Simulation summary

formula	system	method	remark	result
amorphous In-Zn-O with In:Zn = 1:2	O atom (bonded to 4 Zn; 3.05 Å from the defect) at an O vacancy holding two H (charge 0; as two H on metals; the missing O was bonded to 4 In; nearest metals In at 2.3 Å, In at 2.6 Å, In at 2.6 Å, In at 2.8 Å and Zn at 3.0 Å)	HSE06 on r2SCAN geometries	such values missed their lab check; a learned potential made the glass	¹⁷O quadrupolar coupling constant C_Q 2.73 MHz
amorphous Ga-Zn-O with Ga:Zn = 5:1	O atom (bonded to 3 Ga; 3.52 Å from the defect) at an O vacancy holding two H (charge 0; as two H on metals; the missing O was bonded to 2 Ga and 2 Zn; nearest metals Zn at 1.8 Å, Ga at 2.0 Å, Ga at 2.1 Å, Zn at 2.3 Å and Ga at 3.3 Å)	LAK on r2SCAN geometries	such values missed their lab check; a learned potential made the glass; the sign means little, as η is near 1	¹⁷O quadrupolar coupling constant C_Q -3.89 MHz
amorphous In-Ga-Zn oxide (In:Ga:Zn = 1:3:2)	O atom (bonded to 2 Ga and 1 Zn; 3.38 Å from the defect) at interstitial H (charge +1; as a hydroxyl; nearest metals Ga at 2.5 Å, Zn at 2.6 Å, Zn at 2.6 Å, Zn at 2.7 Å and Zn at 2.7 Å)	HSE06 on r2SCAN geometries	such values missed their lab check; a learned potential made the glass	¹⁷O quadrupolar coupling constant C_Q 5.52 MHz
amorphous InGaZnO4 (cooled at 270 K/ps)	O atom (bonded to 2 In and 1 Ga at 1.85 to 2.14 Å) (the higher in coupling of 2 such), defect-free, quenched sample 5	r2SCAN with semicore states	such values missed their lab check; a learned potential made the glass	¹⁷O quadrupolar coupling constant C_Q 5.22 MHz
amorphous indium gallium zinc oxide with an atomic ratio of In:Ga:Zn = 2:1:1	O atom (bonded to 2 In and 1 Ga; 3.30 Å from the defect) at an O vacancy (charge 0; the missing O was bonded to 3 In and 1 Zn; nearest metals In at 1.8 Å, In at 2.0 Å, Zn at 2.1 Å, In at 2.6 Å and Ga at 3.3 Å)	r²SCAN	such values missed their lab check; a learned potential made the glass	¹⁷O quadrupolar coupling constant C_Q 5.33 MHz; quadrupolar asymmetry parameter ηQ 0.42
amorphous In-Ga oxide (In:Ga = 1:1)	O atom (bonded to 2 In and 1 Ga at 1.84 to 2.14 Å) (the higher in coupling of 2 such), defect-free, quenched sample 2	r²SCAN	such values missed their lab check; a learned potential made the glass	¹⁷O quadrupolar coupling constant C_Q 4.66 MHz; quadrupolar asymmetry parameter ηQ 0.48
amorphous In-Zn-O with In:Zn = 1:1	O atom (bonded to 1 In and 3 Zn; 3.34 Å from the defect) at an O vacancy (charge 0; the missing O was bonded to 1 In and 3 Zn; nearest metals Zn at 1.4 Å, Zn at 1.8 Å, Zn at 1.9 Å, In at 2.3 Å and Zn at 3.0 Å)	LAK on r2SCAN geometries	such values missed their lab check; a learned potential made the glass	¹⁷O quadrupolar coupling constant C_Q 2.08 MHz
amorphous indium gallium zinc oxide with an atomic ratio of In:Ga:Zn = 1:3:6	O atom (bonded to 2 Ga and 1 Zn at 1.82 to 2.02 Å), no defects, quench #1	HSE06 on r2SCAN geometries	such values missed their lab check; a learned potential made the glass	¹⁷O quadrupolar coupling constant C_Q 5.06 MHz